DFT results

When the reaction CH2CH* → CH2* + CH* on Al/Ir-terminated IrAl(110) is calculated with harmonic transition-state theory on rev-vdW-DF2 (remark: this method missed its lab check on barriers), the log10(kf/s⁻¹) at 200 °C is -1.3, the log10(kf/s⁻¹) at 300 °C is 1.2, the log10(kf/s⁻¹) at 400 °C is 3.0 and the lg(k_rev/s⁻¹) at 300 °C, site-normalised, unit coverages is 6.6.
We ran RPBE//rev-vdW-DF2 on NiCp adsorbed on Al/Ni-terminated NiAl(110) precovered with 12.2 Al per nm² (slab area 1.64 × 10⁻¹⁴ cm² per cell) (remark: the same calculation in rev-vdW-DF2 missed its lab check on clean surfaces; the clean surface's cell may differ in width; it binds differently on the clean surface) and found that its change in adsorption energy relative to the clean surface (positive = weaker binding) is -0.50 eV.
We ran r²SCAN+rVV10 on a free-standing (101) film of 8 cation layers cut from polar orthorhombic (Pca21) HfO2 (polar axis c, with 2 H2O taken up on each face and 1 × (H⁺ taken off on the positive face and H⁺ added on the negative face) per 36 Å² cell) (remark: not checked against measurements) and found that its distance between cation planes 1 and 2, counting from the positively polarised side is 1.730 Å, its distance between cation planes 2 and 3, counting from the positively polarised side is 1.857 Å, its distance between cation planes 3 and 4, counting from the positively polarised side is 1.795 Å, its distance between cation planes 4 and 5, counting from the positively polarised side is 1.822 Å, its distance between cation planes 5 and 6, counting from the positively polarised side is 1.806 Å and its distance between cation planes 6 and 7, counting from the positively polarised side is 1.825 Å.
We ran rev-vdW-DF2 on the reaction CHCHC* → CHC* + CH* on Co/Si-terminated CoSi(100) precovered with 16.2 Si per nm² (1.17 nm² cell) (remark: this method missed its lab check on clean surfaces' barriers; the surface itself rearranges; the layer rearranges into a lower form than its reference; the layer is metastable; only an estimate, as no saddle converged) and found that its ETS − EIS, with the adsorbed reactant as initial state is 1.55 eV, its reverse reaction barrier with respect to separately adsorbed products is 2.13 eV and its ΔETS relative to the clean surface (gas-phase reference for both) is -1.11 eV.
We ran PBEsol on r²SCAN geometries on an extra Al atom in phosphosilicate glass with one P to eight Si (mean over cells' lowest sites) (remark: not checked against measurements; the glass is a bond-switching model) and found that its trap level Et − Ev (3+/+) is 0.64 eV.
We ran HSE06 on B on Mg's site next to a vacancy of O in MgO in Fm-3m (in its lowest form at each charge) (remark: not checked against measurements) and found that its trap level Et − Ev (3+/2+) is 2.76 eV.
When the reaction Ta(N(CH3)2)5(NH)* → Ta(N(CH3)2)5* + NH* on N-terminated ε-TaN(10-11) is calculated with harmonic transition-state theory on rev-vdW-DF2 (remark: this method missed its lab check on barriers), the log10(kf/s⁻¹) at 200 °C is 8.7, the log10(kf/s⁻¹) at 300 °C is 9.4, the log10(kf/s⁻¹) at 400 °C is 9.9 and the lg(k_rev/s⁻¹) at 300 °C, site-normalised, unit coverages is 2.4.
When zinc blende AlN co-doped with 25% Mg and 25% Zr on the cation sites (0 GPa, Al₂₄Mg₁₂Zr₁₂N₄₈ quasirandom supercell, single configuration) is calculated with HSE06 on r²SCAN+rVV10 geometries (remark: not checked against measurements), the VBO vs. wurtzite phase, anion-site alignment is -0.20 eV and the shift of the conduction band minimum from its wurtzite-phase value, referenced to the anions is -0.59 eV.
When the reaction cyclo[C(CHCH)CH(O)CHCHCHCH]* → cyclo[C(CHC)CH(O)CHCHCHCH]* + H* on Ru(10-11) is calculated with r²SCAN+rVV10//rev-vdW-DF2 (remark: not checked against measurements), the surface reaction energy ΔE, each adsorbate in its own cell is -0.50 eV.
When CpH adsorbed on Si-terminated PtSi(011) (axes b < a < c) is calculated with detailed balance with unit sticking on RPBE//rev-vdW-DF2 (remark: the same calculation in rev-vdW-DF2 missed its lab check on binding energies), the lg(k_des/s⁻¹) at T = 200 °C is 6.6, the lg(k_des/s⁻¹) at T = 300 °C is 8.6 and the lg(k_des/s⁻¹) at T = 400 °C is 10.0.
When an In atom (neighbours O at 2.07, 2.08, 2.14, 2.17, 2.28 and 2.35 Å; nearest metal Zn at 2.90 Å; 3.81 Å from the defect) at interstitial H (charge 0; as H on metal; nearest metals Zn at 1.8 Å, In at 2.2 Å, In at 3.0 Å, Zn at 3.1 Å and Zn at 3.3 Å) in underdense amorphous InGaZnO₄ of density 5.53 g/cm³ is calculated with LAK on r²SCAN geometries (remark: a learned potential made the glass; the structure isn't a minimum in HSE06; the isotropic part lacks core polarization; this form is never the stable one in HSE06), the isotropic ¹¹⁵In HFCC is -61.9 MHz, the weakest principal hyperfine coupling to the indium-115 nucleus is -60.6 MHz, the principal value of A(¹¹⁵In) with the second-largest magnitude is -62.2 MHz and the principal value of A(¹¹⁵In) with the largest magnitude is -62.8 MHz.
When bis(ethylbenzene)molybdenum adsorbed on a full inhibitor layer of ethanol (bound by EtOH → C2H5O* + ½ H2; 5.9 per nm²), less one molecule per cell, on bare Mo(110) (1.54 nm² cell, gas at 10 Pa) is calculated with transition-state theory on rev-vdW-DF2//r²SCAN+rVV10 (remark: not checked against measurements; the reference layer relaxed to a lower form; with estimated vibrations), the log10 of the equilibrium fractional coverage by the intact molecule at 250 °C, ignoring reactions is -9.3.
We ran harmonic transition-state theory on r²SCAN+rVV10//rev-vdW-DF2 on the reaction RuF4* → RuF3* + F* on Al-terminated RuAl(100) precovered with 11.2 F per nm² (slab area 1.07 × 10⁻¹⁴ cm² per cell) (remark: the same calculation in rev-vdW-DF2 missed its lab check on clean surfaces' barriers; the surface itself rearranges; the layer rearranges into a higher form than its reference, and a lower one may exist; may include the slab's own magnetism) and found that its log10(kf/s⁻¹) at 200 °C is 4.7, its log10(kf/s⁻¹) at 300 °C is 6.4, its log10(kf/s⁻¹) at 400 °C is 7.6 and its lg(k_rev/s⁻¹) at 300 °C, site-normalised, unit coverages is 13.1.
When an O atom (bonded to 2 In and 2 Zn; 3.90 Å from the defect) (the lower in coupling of 2 such) at an O vacancy holding one H (charge -1; as H on metal; the missing O was bonded to 1 In and 3 Zn; nearest metals In at 1.4 Å, Zn at 1.8 Å, Zn at 2.1 Å, Zn at 2.7 Å and Zn at 3.3 Å) in amorphous ternary oxide containing indium and zinc in a mole ratio of 1 to 3 is calculated with r²SCAN (remark: such values missed their lab check; a learned potential made the glass; it may ionize in a larger cell; metals trap two of the electrons, and in HSE06 such forms are almost never as stable as charge +1; the sign means little, as η is near 1), the NQCC C_Q for ¹⁷O is -2.63 MHz and the electric-field-gradient (EFG) asymmetry η is 0.98.
When octafluorocyclobutane adsorbed on Si(100)-(2×1), with one OH and one H on each dimer, and every OH on the same side of the row (coverage 0.85 per nm², intact) is calculated with RPBE-D3//r²SCAN+rVV10 (remark: not checked against measurements), the energy of adsorption, negative when adsorption is favorable is -0.18 eV.
We ran DD-PBE0 on HSE06 geometries on Mn_Ga in wurtzite GaN in P6₃mc (charge 0, spin 2, about C3v symmetry, nucleus: Ga with 4 N at 1.94 to 1.95 Å, 4.5 Å from the atom with the most spin, mean of 3 alike) and found that its CQ(⁶⁹Ga) is 1.73 MHz and its Voronoi spin population of the atom is 0.000 electrons.
When a neutral V atom interacting with a neutral Xe atom in vacuum (spin treatment: unrestricted, state: lowest found) is calculated with scalar-relativistic r²SCAN, the ⟨S²⟩(R = 1.3 Å) is 8.77, the ⟨S²⟩(R = 1.4 Å) is 8.78, the ⟨S²⟩(R = 1.5 Å) is 8.78, the ⟨S²⟩(R = 1.6 Å) is 8.77, the ⟨S²⟩(R = 1.8 Å) is 8.76 and the ⟨S²⟩(R = 2 Å) is 8.76.
When an O atom (bonded to 3 In and 1 Zn; 3.31 Å from the defect) at interstitial H (charge +1; as a hydroxyl; nearest metals Zn at 2.5 Å, Zn at 2.6 Å, In at 2.6 Å, In at 2.6 Å and Zn at 2.8 Å) in amorphous In-Zn oxide (In:Zn = 1:2) is calculated with r²SCAN (remark: not checked against measurements; a learned potential made the glass; without the cell's charged background, about 0.2 eV higher per unit of positive charge; with the core hole its sign may differ), the initial-state O 1s binding energy relative to the average for oxygen in the defect-free film is 0.07 eV and the O 1s binding energy shift in the initial-state approximation, relative to the same atom without the defect is 0.13 eV.
When an O atom (bonded to 1 In, 1 Ga and 1 Zn; 3.96 Å from the defect) at interstitial H (charge +1; as a hydroxyl; nearest metals Ga at 2.7 Å, In at 2.8 Å, In at 2.8 Å, In at 2.8 Å and Zn at 2.9 Å) in amorphous InGaZnO_x (In/Ga/Zn molar ratio 3/1/2) is calculated with r²SCAN (remark: such values missed their lab check; a learned potential made the glass; includes a lasting rearrangement of the glass), the NQCC C_Q for ¹⁷O is 2.57 MHz and the electric-field-gradient (EFG) asymmetry η is 0.59.
When Zn_Si in α-quartz SiO₂ (lowest-energy configuration for each charge state) is calculated with HSE06 (remark: not checked against measurements), the trace of the relaxation volume tensor for q = -2, EF at the VBM is 12.3 Å3, the V_rel (q = -2, EF = CBM) is -21.4 Å3, the dE_f/dε_∥ ((001) biaxial strain, tension positive, charge state -2, EF = E_VBM) is -63 meV/%, the strain derivative of the defect formation energy for uniaxial stress along [100] (tensile strain positive), charge state -2, EF at the VBM, minimum over defect orientations is -43 meV/% and the formation energy change per unit tensile strain under [100] uniaxial stress, highest value over orientations, q = -2, EF at the valence band maximum is -4 meV/%.
When gaseous Ge(nacnac)2 (nacnac: N,N'-dimethyl-2,4-pentanediiminato) is calculated with PBE0-D3(BJ) (remark: a ground state's spin is unsure), the ET − ES is 3.5 kJ mol⁻¹.
When the etch step (*Ge)(*GeH)(*Si)Si(OH) + H2O(g) + H2O(g) → (*Ge)(*GeH)Si(OH)2 + *SiH + H2O(g) (H2O breaking the Si-Si back bond, with a second H2O as the proton's relay) on Si₀.₅Ge₀.₅(100) surface with OH on the Si atom and H on the Ge atom of every dimer, on alternating sides of the dimer row (initial d(Si–O) = 1.66 Å, d(Si–Si) = 2.36 Å, d(Si–Ge) = 2.40 and 2.47 Å at the reacting Si, 2.36 Å bond cleaved, 1.22 nm² supercell) is calculated with HSE06-D3(BJ)//r²SCAN+rVV10 with a ωB97M-V cluster correction (remark: not checked against measurements; one random arrangement of the alloy), the total adsorption energy of the two co-adsorbed reactants (negative for exothermic adsorption) is -1.25 eV, the ΣE(isolated products) − ΣE(isolated reactants) is -0.63 eV, the reaction energy before product desorption (relative to isolated reactants) is -1.13 eV and the E_des of the gaseous product is 0.50 eV.
When the gas-phase dissociative ionization e⁻ + GeMeCl → GeCl + CH3⁺ + 2 e⁻ is calculated with r²SCAN-D4//ωB97X-D3(BJ) (remark: not checked against measurements), the 0 K thermochemical threshold energy is 12.67 eV.
We ran HSE06 on interstitial As in cubic Y2O3 in Ia-3 (remark: a lower state may be missing; an unsure finite-size correction; the host's gap may be too narrow; this method missed its lab check) and found that its trap level Et − Ev (5+/3+) is 1.04 eV and its trap depth Ec − Et (5+/3+) is 4.61 eV.